Calculated properties

* MnSO4 (Pmn21, orthorhombic): r²SCAN+U VB1–VB2 splitting in the spin channel of the VBM 0.00 eV